Simulation summary

1. Bi2ScAlO6 (bismuth scandium aluminum oxide) (R3): PBEsol mixing energy relative to BiAlO3 and BiScO3 in the R3c structure 7.935 meV/atom